* ThCr2Si2-type YIr₂Si₂: r²SCAN interband ε2 at 0.5 eV 20, interband ε2 at 0.75 eV 23, interband ε2 at 1 eV 24, interband ε2 at 1.25 eV 26, interband ε2 at 1.5 eV 17, interband ε2 at 2 eV 15
* BiCuSe₂ (space group Pnma, #62): r2SCAN shifted to the HSE06 gap + spin-orbit coupling calculated offset of the absorption onset above the band gap 0.15 eV, direct-transition absorption onset at α = 10 × 10⁴ cm⁻¹ 1.21 eV, direct absorption coefficient at 589 nm 46 per μm, photovoltaic efficiency limit of a 0.5 μm film from direct optical transitions 24.4 %
* Tl3WI2Br6 (space group P-1): r2SCAN+U+rVV10 hole effective mass mh* at 13° from [010] 1.5 m0, hole effective mass at 15° from the a* axis 7.8 m0, hole eff. mass (7° from ab-plane normal) 14 m0
* PuB12 (space group Fm-3m): r²SCAN stiffness coefficient c11 472 GPa, stiffness coefficient c12 100 GPa, stiffness coefficient c44 257 GPa
* FeAgSb₆ (space group C2/m, #12): r2SCAN+rVV10 average atomic basin volume of iron from Bader analysis 13.6 Å3, average atomic basin volume of silver from Bader analysis 20.7 Å3, average atomic basin volume of antimony from Bader analysis 28.3 Å3
* LaCuTa₂O₇Cl (space group P4/mmm, #123): r²SCAN 5d orbital population per Ta atom (occupied states) 2.3, VBM-referenced center of mass of the occupied Ta 5d partial DOS -5.02 eV, 2p orbital population per O atom (occupied states) 4.9, VBM-referenced center of mass of the occupied O 2p partial DOS -3.63 eV, 3p orbital population per Cl atom (occupied states) 5.6, VBM-referenced center of mass of the occupied Cl 3p partial DOS -1.68 eV
* BaAg₆In₁₂ (space group R-3m, #166): r²SCAN principal EFG component Vzz at the Ba site -5.93 ×10²¹ V/m², η of the EFG at Ba 0.00, absolute value of the nuclear quadrupole coupling constant of barium 33.8 MHz, highest Ba NQR frequency 16.9 MHz
* Ag3MnSe4 (space group I-42m): r2SCAN+rVV10 atomic volume 24.7 Å^3/atom
* CaNi₂Ga₃ (space group P6/mmm, #191): r²SCAN shortest Ni–Ga distance 2.47 angstrom, shortest Ca–Ni distance 3.06 angstrom
* cotunnite (PbCl₂) (space group Pnma, #62): r2SCAN+rVV10 average atomic basin volume of lead from Bader analysis 22.7 Å3, average atomic basin volume of chlorine from Bader analysis 27.9 Å3
* CsIO₄ (space group Pnma, #62): r²SCAN electron effective mass along the b axis 0.77 m0, c-axis electron effective mass 0.81 m0, a-axis electron effective mass 0.85 m0
* KPdSb₂ (space group R3m, #160): r2SCAN+rVV10 Pd 4d partial density of states at the Fermi level per eV per Pd atom 0.094, Sb 5s partial density of states at the Fermi level per eV per Sb atom 0.021, Sb 5p partial density of states at the Fermi level per eV per Sb atom 0.41